## ordered MoS0.5Te1.5 (Imm2, No. 44), biaxial ε∥ = +1%, (010) plane
optB88-vdW results
remark: doubtful: the gap is so narrow that the bands may be inverted
hole mass (harmonic mean over directions): 1.120 m_e

## alpha-Si3N4 (P31c), -1.5% uniaxial strain along [0001]
DFT-PBEsol results
remark: doubtful
hole mass (harmonic mean over directions): 1.305 m_e

## Ag2LiScCl6 (Fm-3m, No. 225)
DFT-PBE results
remark: doubtful
hole mass (harmonic mean over directions): 1.470 m_e

## BiSnSbS4, sheet
DFT (r2SCAN) results
remark: doubtful
hole mass (harmonic mean over directions): 0.923 m_e